gaseous In(O2CH)2⁻, singlet, anion of: bis(formato)indium by ωB97X-D3(BJ) → zero-point energy 1.223 eV
gaseous TiF2(OH)2, name: difluorodihydroxotitanium by ωB97X-D3(BJ) → zero-point energy 0.820 eV, lowest harmonic frequency 133 cm^-1, highest ν<sub>harm</sub> 3949 cm^-1
gaseous [(CuBr)2]⁻, doublet, rearranged, anion of: copper monobromide dimer by ωB97X-D3(BJ) → zero-point energy 0.054 eV
gaseous AlCl(NHMe)⁻, singlet, anion of: chloro(methylamido)aluminium by ωB97X-D3(BJ) → zero-point energy 1.483 eV, lowest harmonic frequency 120 cm^-1, highest ν<sub>harm</sub> 3589 cm^-1
gaseous NO⁺, singlet, cation of: nitric oxide by ωB97X-D3(BJ) → zero-point energy 0.157 eV, harmonic vibrational wavenumber 2528 cm^-1
gaseous GeCl2(NMe2)⁻, singlet, anion of: dichloro(dimethylamido)germanium by ωB97X-D3(BJ) → zero-point energy 2.289 eV
gaseous Ru(cod)(CO), name: carbonyl(1,5-cyclooctadiene)ruthenium by ωB97X-D3(BJ) → zero-point energy 5.230 eV
gaseous AuCl3⁻, doublet, anion of: gold trichloride by ωB97X-D3(BJ) → zero-point energy 0.076 eV
gaseous Ru(CO)4⁻, doublet, anion of: tetracarbonylruthenium by ωB97X-D3(BJ) → zero-point energy 0.860 eV
gaseous Mo(vinyl)F5, name: pentafluoro(vinyl)molybdenum by ωB97X-D3(BJ) → zero-point energy 1.510 eV
gaseous RuF(CO)3, name: tricarbonylfluororuthenium by ωB97X-D3(BJ) → zero-point energy 0.730 eV, lowest harmonic frequency 67 cm^-1, highest ν<sub>harm</sub> 2259 cm^-1
gaseous HfClBr3⁺, doublet, cation of: tribromochlorohafnium by ωB97X-D3(BJ) → zero-point energy 0.098 eV, lowest harmonic frequency 43 cm^-1, highest ν<sub>harm</sub> 442 cm^-1
gaseous InMe2Br⁺, doublet, cation of: bromodimethylindium by ωB97X-D3(BJ) → zero-point energy 1.918 eV
gaseous N2H2⁺, doublet, cation of: diazene by ωB97X-D3(BJ) → zero-point energy 0.723 eV
gaseous RhCp(CO)(OH2), name: aqua(carbonyl)(cyclopentadienyl)rhodium by ωB97X-D3(BJ) → zero-point energy 3.205 eV
gaseous FeI2(CO)2⁺, quartet, rearranged, cation of: dicarbonyldiiodoiron by ωB97X-D3(BJ) → zero-point energy 0.437 eV, lowest harmonic frequency 32 cm^-1, highest ν<sub>harm</sub> 2328 cm^-1
gaseous NbOCl2⁻, triplet, anion of: dichlorooxoniobium by ωB97X-D3(BJ) (remark: a ground state's spin is unsure) → zero-point energy 0.124 eV
gaseous Ti(SiCl3)Cl3⁻, doublet, anion of: trichloro(trichlorosilyl)titanium by ωB97X-D3(BJ) → zero-point energy 0.252 eV, lowest harmonic frequency 7 cm^-1, highest ν<sub>harm</sub> 544 cm^-1
gaseous NtBu⁺, doublet, rearranged, cation of: tert-butylnitrene by ωB97X-D3(BJ) → zero-point energy 3.357 eV
gaseous Ti(NCO)(OMe)3, name: (isocyanato)trimethoxotitanium by ωB97X-D3(BJ) → zero-point energy 3.796 eV
gaseous Ir(SiH3)(CO)⁺, doublet, rearranged, cation of: carbonyl(silyl)iridium by ωB97X-D3(BJ) → zero-point energy 0.900 eV, lowest harmonic frequency 104 cm^-1, highest ν<sub>harm</sub> 2292 cm^-1
gaseous InHCl2⁺, doublet, cation of: dichlorohydridoindium by ωB97X-D3(BJ) → zero-point energy 0.227 eV
gaseous SiH3(OtBu)⁺, doublet, cation of: (tert-butoxy)silane by ωB97X-D3(BJ) → zero-point energy 4.076 eV
gaseous Ru(NH3)⁺, quartet, cation of: ammineruthenium by ωB97X-D3(BJ) → zero-point energy 1.052 eV, lowest harmonic frequency 380 cm^-1, highest ν<sub>harm</sub> 3565 cm^-1
gaseous TiF2(NH3), name: amminedifluorotitanium by ωB97X-D3(BJ) → zero-point energy 1.134 eV, lowest harmonic frequency 61 cm^-1, highest ν<sub>harm</sub> 3604 cm^-1
gaseous Rh(CO)(PF3)⁺, singlet, cation of: carbonyl(trifluorophosphine)rhodium by ωB97X-D3(BJ) → zero-point energy 0.539 eV, lowest harmonic frequency 30 cm^-1, highest ν<sub>harm</sub> 2248 cm^-1
gaseous GeCl2(NHMe2)⁺, doublet, cation of: dichloro(dimethylamine)germanium by ωB97X-D3(BJ) → zero-point energy 2.716 eV
gaseous SnMe3(NMe2)⁺, doublet, cation of: (dimethylamido)trimethyltin by ωB97X-D3(BJ) → zero-point energy 5.171 eV
gaseous BCl3(thf), name: trichloro(tetrahydrofuran)boron by ωB97X-D3(BJ) → zero-point energy 3.516 eV
gaseous SiMe(CF3)⁻, doublet, anion of: methyl(trifluoromethyl)silicon by ωB97X-D3(BJ) → zero-point energy 1.339 eV
gaseous ZrCl(OMe)⁻, doublet, anion of: chloro(methoxo)zirconium by ωB97X-D3(BJ) → zero-point energy 1.137 eV, lowest harmonic frequency 32 cm^-1, highest ν<sub>harm</sub> 3030 cm^-1
gaseous AsCl2(NHtBu), name: (tert-butylamino)dichloroarsine by ωB97X-D3(BJ) → zero-point energy 3.876 eV